Calculated properties

* amorphous multicomponent oxide with In, Ga and Zn cations in a mole ratio of 1:3:2, O atom (bonded to 1 In, 1 Ga and 1 Zn; 2.35 Å from the defect) at interstitial H (charge +1; as a hydroxyl; nearest metals Ga at 2.5 Å, Ga at 2.5 Å, Ga at 3.3 Å, Zn at 3.4 Å and Ga at 3.5 Å): HSE06 on r²SCAN geometries (remark: such values missed their lab check; a learned potential made the glass) quadrupole coupling C_Q of ¹⁷O 4.71 MHz
* amorphous multicomponent oxide with In, Ga and Zn cations in a mole ratio of 10:1:1, O atom (bonded to 3 In at 2.08 to 2.10 Å), defect-free, quenched sample 7: LAK on r²SCAN geometries (remark: such values missed their lab check; a learned potential made the glass) quadrupole coupling C_Q of ¹⁷O 3.99 MHz